Computed values

Formula & Symmetry & Case & Theory & Result & expt. \\
\hline
Ta4PTe4 & Pbam, orthorhombic & - & r²SCAN+rVV10 & ρ_calc 8.99 g/cm³; energy relative to competing phases 3 meV/atom; cohesive energy 5.77 eV per atom; density of states at the Fermi level 0.26 per eV per atom & - \\
YNi2Ge2 & I4/mmm, tetragonal & - & r²SCAN+rVV10 & theoretical energy gap 0.0 eV & - \\
LiTaMoO6 & P31c, trigonal & gap: G0W0, wavelength: 285, thickness: 500 & r²SCAN with independent particles and G0W0's gap & polarization anisotropy of the absorption onset 0.02 eV; absorption coefficient at 285 nm 40.34 per μm; ion-clamped dielectric constant within the independent-particle approximation (IPA) 5.86; νd 14.8 & - \\
K5Na5Ga2O8 & Pmc21 & temperature: 300 & Boltzmann equation in PET-MAD, on a structure that the potential relaxed and DFT didn't & κC/(κP + κC) at room temperature (phonon BTE, ML potential) 56 %; four-phonon scattering fraction for heat-carrying phonons at room temperature (BTE, MLIP) 12 %; MFP below which phonons contribute 50% of κ_lat at room temperature (ML potential, BTE) 2.8 nm & - \\
N4O9 & Amm2 & - & r²SCAN+D4 & magnetization M 0.0 μ_B/atom & - \\
Tl2I3Br & P2_1/m, monoclinic & - & r²SCAN & optical permittivity ε_opt 6.52 & - \\
Li4PdHg2Cd & R-3m, rhombohedral & - & r²SCAN & formation energy -0.4 eV per atom & - \\
SrBi2O6 & P-31m, trigonal & - & DD-r²SCANH with spin-orbit coupling & theoretical energy gap 3.8 eV & optical gap 2.0 eV (diffuse reflectance) \\
Li3Br2Cl & P-3m1 & - & r²SCAN, quasi-harmonic to first order & direction-averaged linear expansion coefficient αL(300 K) computed with the r2SCAN functional 54.8 10⁻⁶/K; average Grüneisen parameter at room temperature (r2SCAN) 2.30 & - \\
K2SbF5 & Cmcm & - & r²SCAN+rVV10 & formation energy -2.9 eV per atom & - \\
KNaSn2Br6 & R3, rhombohedral & - & r²SCAN+rVV10 & magnetization M 0.0 μ_B/atom & - \\
Pt4SeS3 & P-4m2 & - & HSE & theoretical Eg (direct) 1.57 eV & - \\
CuAlGe2As4 & I-4 & - & r²SCAN & average electron effective mass 0.16 m_0 & - \\
Mg2Pd4Si & P4/mmm, tetragonal & - & r²SCAN & ρ(300 K) 10 μΩ-cm & - \\
ThPa3Co4Sn4 & P-43m, cubic & - & r²SCAN & magnetization M 0.0 μ_B/atom & - \\
InSeI & Pnma & - & HSE06+D3 & theoretical Eg (direct) 1.59 eV; ρ_calc 5.41 g/cm³; energy relative to competing phases 18 meV/atom & InSeI (tetragonal, I41/a): density 4.69 g/cm³ (experimental density, not X-ray) \\
Y2Ir2In & Immm, orthorhombic & - & r²SCAN & theoretical energy gap 0.0 eV & - \\
SrHF & F-43m, cubic & - & r²SCAN+rVV10 & formation energy -2.5 eV per atom & - \\
LiRuZnSb & F-43m, cubic & - & r²SCAN+rVV10 & formation energy 0.1 eV per atom & - \\
CuBeF4 & P2_1/c, monoclinic & - & PBEsol+U & static dielectric constant ε0 5 & - \\
La2DyAl & I4/mmm, tetragonal & spin-paired calculation & r²SCAN & mean atomic volume 29 Å3/atom & - \\
NaSrAs & P-62m, hexagonal & - & r²SCAN+rVV10 & static dielectric constant ε0 15 & - \\
LiGeBr3 & P1, triclinic & - & r²SCAN & magnetization M 0.0 μ_B/atom & - \\
LiPt2Zn & P4/mmm, tetragonal & - & phonons alone in PBEsol, at 300 K & electron mean free path λ (300 K) 33.3 nm & - \\